compound & symmetry & system & method & calculated E_gap [eV] \\
\hline
Ca2BiSbO6 & C2/m & on the lattice of Ca2InSbO6 & HSE06 & 3.67 \\
CaMnAgGe2 & F222, #22 & - & HSE06 & 0.00 \\